Compound, Symmetry, Theory, Maximum altermagnetic splitting ΔE_max [eV], avg. altermagnetic splitting ΔE_avg [eV], E(lowest non-altermagnetic order) − E(lowest altermagnetic order) [meV per magnetic atom]
monoclinic Sr₂LaRuO₆, P2₁, r²SCAN, 0.13, 0.022, 0.1
orthorhombic BaNiO₂, Ima2, r²SCAN+U, 0.22, 0.030, 9.4
orthorhombic Sr₂FeInO₅, Ima2, r²SCAN, 0.01, 0.002, 5.4
MnCl2, Pbcn, r²SCAN+U+rVV10, 0.26, 0.050, 9.5